Computed values

crystal	symmetry	case	functional	result
La2FeGaC	P4/mmm, tetragonal	-	r2SCAN meta-GGA	length of lattice vector a 5.411 angstrom; lattice constant c 3.731 angstrom; mass density 6.316 g/cc; average nearest-neighbor distance ⟨dNN⟩ 2.485 angstrom; mean nearest-neighbour (NN) distance of gallium for a coordination number of 8 3.286 angstrom
Mn2InTaO6	R3, rhombohedral	F at the O position (site 1 of 2), 1 in every 24 substituted	r2SCAN meta-GGA	length of lattice vector a 5.381 angstrom; lattice constant c 14.33 angstrom; mean distance between the dopant and its 4 nearest neighbours 2.317 angstrom; atomic volume change ΔΩ/Ω0 1.635 %
Hf6PtBi	Pm-3, cubic	Fe at the Pt position, 1 in every 4 substituted	r2SCAN meta-GGA	length of lattice vector a 5.508 angstrom; mean distance between the dopant and its 12 nearest neighbours 3.051 angstrom; atomic volume change ΔΩ/Ω0 0.364 %
Hf3Rh2PdGaAl2	Cm	Mn substituting for Rh, 1 in 6	r2SCAN meta-GGA	length of lattice vector a 7.303 angstrom; length of lattice vector b 12.54 angstrom; lattice constant c 3.282 angstrom; mean distance between the dopant and its 9 nearest neighbours 2.678 angstrom; atomic volume change ΔΩ/Ω0 -1.072 %